Calculated properties

BiInAg (space group F-43m), (110)-oriented surface, 7.2 Å slab by PBEsol+D3(BJ) → vacuum work function 4.39 eV